Computed values

r²SCAN+U run on CrTc3O6 in P1 finished: formation energy = -1.59 eV per atom
r²SCAN+U run on Fe2VO5 in Cc finished: formation energy = -1.97 eV per atom
r2SCAN run on monoclinic La5OsS3Cl in Cm, nonmagnetic calculation finished: formation energy = -1.86 eV per atom
r2SCAN run on Cu4TiS4 in I-42m, no spin finished: shear modulus = 40 GPa, Young's modulus = 103 GPa